rigid-ion Morse (force field) predicts that MgZn$_4$O$_5$ [P3m1, No. 156] (ε$_{biax}$ = +0.5% in the (0001) plane) has an energy relative to the unstrained cell of 0.309 meV/atom and a mean in-plane stress, positive in tension of 0.835 GPa. DFT (PBE) gives InAlO$_3$ [R$\bar{3}$c, No. 167] a lowest optical phonon at the zone centre (negative if imaginary) of -135.7 cm⁻¹. PET-MAD-S 1.6 (machine-learned potential) gives PtNi$_3$Si$_4$ [Pm, No. 6] (ε$_{biax}$ = +1.5% in the (001) plane) an energy relative to the unstrained cell of 4.528 meV/atom and a mean in-plane stress, positive in tension of 3.667 GPa. DFT (PBE) gives Fe3V2Sn3 [Ibam] a lattice constant a of 9.900 Å, a lattice constant b of 10.14 Å and a lattice constant c of 5.161 Å. optB88-vdW gives CuBiH$_4$ [Cmmm, No. 65] a calculated band gap of 0.00 eV. PBE+D3(BJ) gives AlBN$_2$ [P$\bar{3}$m1, No. 164] (remark: doubtful) a lattice constant c of 13.74 Å. PET-OMat-S (machine-learned potential) predicts that Nb$_2$CN [C2/m, No. 12] (ε$_{biax}$ = -4.5% in the (001) plane) has an energy relative to the unstrained cell of 92.15 meV/atom and a mean in-plane stress, positive in tension of -30.77 GPa. DFT (r2SCAN) gives an ultrathin sheet of Hf$_3$Zr$_2$S$_{10}$ (uniaxial strain of +1% parallel to the shortest primitive vector) an ionization energy of 6.75 eV.